ordered W0.8Mo0.2N [P-6m2], ε_[0001] = +0.5%, uniaxial by PBEsol -> theoretical VBM–CBM gap 0.0 eV
Pb3ZrTi2O9 [Pmm2] by HSE06 -> theoretical VBM–CBM gap 3.3 eV
ordered ZnS0.5Te0.5 [R3m] by HSE06@PBE -> theoretical VBM–CBM gap 1.1 eV; vs expt.: ZnS0.5Te0.5 (alloy): band gap = 2.36 eV
ThGa2C [R-3m] by r²SCAN+SOC -> theoretical VBM–CBM gap 0.0 eV
CaF2 [Pmc21], +2.25% shear strain between [100] and [010] by HSE06@PBE -> theoretical VBM–CBM gap 8.6 eV; vs expt.: unstrained CaF2 (Fm-3m): band gap = 11.8 eV
NiCuAl6 [P-6m2] by PBE -> theoretical VBM–CBM gap 0.0 eV
Li3AlAs2Mo2O14 [P-1], +1.2% uniaxial strain along [001] by PBE0@PBE -> theoretical VBM–CBM gap 5.5 eV
CrZn2Te3 [Imm2], under 1.5 GPa pressure by PBEsol -> theoretical VBM–CBM gap 0.0 eV
WMo2 [Fmmm], ε_biax = +1% in the (100) plane by rev-vdW-DF2 -> theoretical VBM–CBM gap 0.0 eV
GeSc2Se4 [I-4m2] by GW (G0W0 from PBEsol) -> theoretical VBM–CBM gap 1.5 eV
zinc-blende GaN [F-43m], under 1.5 GPa pressure by HSEsol -> theoretical VBM–CBM gap 2.7 eV; vs expt.: GaN (zincblende, F-43m) at ambient pressure: band gap = 3.3 eV (low temperature)
GaAlSb2 [P3m1] by PBE0 -> theoretical VBM–CBM gap 1.3 eV
Sc2GaAlO6 [R3], +2.25% shear strain between [0001] and [1-100] by HSE06 -> theoretical VBM–CBM gap 6.3 eV
AlB2-type LuB2, ε_biax = -1.5% in the (0001) plane by LDA -> theoretical VBM–CBM gap 0.0 eV
Ba3ZrTi2O9 [P4mm], +1% strain along the [001] axis, no transverse cell relaxation by AM05 -> theoretical VBM–CBM gap 1.8 eV
PbAlS2F [P4/mmm] by HSE06@PBE -> theoretical VBM–CBM gap 1.0 eV